DFT results

According to HSE06, vanadium (V, which isn't a vacancy) on In's site in zinc-blende InSb (space group F-43m) has a distance from the V atom to its nearest neighbour, Sb (charge 0) of 2.72 Å and a displacement of the V atom from the lattice site (charge 0) of 0.11 Å.